Simulation summary

| crystal | symmetry | case | functional | result | experimental value |
|---|---|---|---|---|---|
| zinc-blende cadmium(II) telluride | - | manganese atom occupying a cadmium lattice site, 1 in 16 | PBE0 | calculated largest spacing between adjacent energy levels near the Fermi level 2.358 eV; calculated HOMO-LUMO energy gap ΔEHL 2.358 eV; net spin magnetisation per cell 5 μ_B; largest on-site spin moment 4.409 μ_B | undoped CdTe (zinc blende, F-43m): band gap = 1.47 eV (298 K) |
| Ta3CN2 | Amm2, no. 38 | (010) surface plane, 4.5 Å film | WC | vacuum work function 4.34 eV | - |
| AlIn5Ga2N6As2 | Imm2 | - | GGA-PBEsol | density 6.169 g/cm³; mean nearest-neighbor separation 2.080 angstrom; a 7.117 angstrom; unit cell dimension b 7.175 angstrom; cell length c 10.27 angstrom; In–neighbour distance averaged over the 3 closest atoms 2.214 angstrom | - |
| CsBa | Pm-3m, no. 221 | - | LDA | calculated bandgap 0.00 eV | - |